Calculated properties

LAK on r2SCAN geometries run on amorphous indium gallium zinc oxide with an atomic ratio of In:Ga:Zn = 1:2:1, Zn atom (bonded to 4 O; 3.06 Å from the defect) at interstitial H (charge -1; as H on metal; nearest metals In at 1.8 Å, Ga at 2.2 Å, Ga at 2.7 Å, Zn at 3.1 Å and In at 3.1 Å) (remark: such values missed their lab check; a learned potential made the glass; usually not the lowest form at this charge) finished: ⁶⁷Zn quadrupole coupling constant (C_Q) = 24.6 MHz
r²SCAN run on polar orthorhombic (Pca21) ZrO2 with Ge on 6.25% of the cation sites, with the dopants filling adjacent cation planes in turn, normal to the polar phase's c axis, stress-free, Zr30Ge2O64 cell, uniform polarization reversal through the tetragonal structure (remark: not checked against measurements) finished: polarization reversal barrier = 3.8 meV per formula unit, energy difference between the reversed and initial states at fixed dopant positions = 0.0 meV per formula unit, c-axis spontaneous polarization, half the polarization change on switching = 38.9 μC/cm2
ωB97M-V/SMD//B3LYP-D4 run on third transition state in the aqueous cleavage of the Si-O bond of SiF2-O in the ring SiF2O(SiH2O)2 (a cluster model of strained SiO2) by water, 3 further explicit waters, in pure water, associative path; at this point: Si-O breaks and H transfer finished: Si-O Wiberg bond order (bond to the leaving group) = 0.39, IAO charge on the central Si atom = 1.97 e, net atomic charge of the leaving O from IAO population analysis = -0.93 e
LAK on r2SCAN geometries run on amorphous indium gallium zinc oxide with an atomic ratio of In:Ga:Zn = 1:1:2, O atom (bonded to 2 In, 1 Ga and 1 Zn; 3.78 Å from the defect) at interstitial H (charge -1; as H on metal; nearest metals Zn at 1.8 Å, In at 1.9 Å, Zn at 2.9 Å, Ga at 3.0 Å and Zn at 3.2 Å) (remark: such values missed their lab check; a learned potential made the glass; usually not the lowest form at this charge; the sign means little, as η is near 1) finished: nuclear quadrupole coupling constant C_Q of ¹⁷O = -3.39 MHz
HSE06 on r2SCAN+rVV10 geometries run on polar Pca2₁ phase of Hf0.5Zr0.5O2 with 6.25 cat.% Mg and compensating vacancies on 3.12% of O sites, stress-free, one quasi-random Hf15Zr15Mg2O62 cell, uniform polarization reversal with the polar and spacer layers swapping roles finished: computed VBM–CBM gap (at the transition state) = 5.4 eV
r2SCAN on HSE06 geometries run on wurtzite ZnO (P63mc), Ag on Zn's site, charge 0, spin 1/2, about C3v symmetry, nucleus: O with 4 Zn at 1.97 Å, 4.96 Å from the atom with the most spin, mean of 3 alike (remark: in a test radical the isotropic part was over 25% off the all-electron value) finished: isotropic ¹⁷O hyperfine constant A_iso = -3.24 MHz, anisotropic part b of the ¹⁷O hyperfine interaction (A∥ = a_iso + 2b) = -2.51 MHz
r2SCAN+rVV10//rev-vdW-DF2 run on N(CH3)3* → CH3N(CH2)CH3* + H* step on the Ni-terminated δ-Ni2Si(100) slab (axes b < a < c) (remark: not checked against measurements) finished: ΔE_rxn (species adsorbed separately) = 0.50 eV
optB88-vdW//r2SCAN+rVV10 run on amorphous SiO2 film surface with an areal OH density of 4.1/nm², MoO2Cl2 adsorbed on a full inhibitor layer of dichlorodimethylsilane (bound by SiMe2Cl2 + H* → SiC2H6Cl* + HCl; 2.8 per nm²), less one molecule per cell,, 1.45 nm² cell (remark: not checked against measurements; one patch of a glass that a learned potential made; the slab has a lower form) finished: energy change on adsorption of the intact molecule (negative if bound) = -0.76 eV